r²SCAN run on MgZr2Pt [#99] finished: interband ε2 (0.5 eV) = 26, interband ε2 (0.75 eV) = 29, interband ε2 (1 eV) = 43, interband ε2 (1.25 eV) = 47, interband ε2 (1.5 eV) = 37, interband ε2 (2 eV) = 23
r²SCAN run on Ca4PdAg [#124] finished: interband ε2 (3 eV) = 2.9, interband ε2 (5 eV) = 3.1
r²SCAN run on TiMoIr6 [P4/mmm] finished: interband ε2 (0.5 eV) = 21, interband ε2 (0.75 eV) = 39, interband ε2 (1 eV) = 46, interband ε2 (1.25 eV) = 56, interband ε2 (1.5 eV) = 50, interband ε2 (2 eV) = 48
r²SCAN run on Ta4CoAs [P4/mcc] finished: interband ε2 (0.5 eV) = 71, interband ε2 (0.75 eV) = 44, interband ε2 (1 eV) = 34, interband ε2 (1.25 eV) = 35, interband ε2 (1.5 eV) = 31, interband ε2 (2 eV) = 28